Ca1 Ga2 Te4 (Cccm, no. 66) was studied in AM05, where its E_f equals -0.69 eV/atom.
Within optB88-vdW, Ag2TeI6 (R-3) is found to have a min. optical phonon freq. at Γ (imag. as negative) of 20.09 1/cm.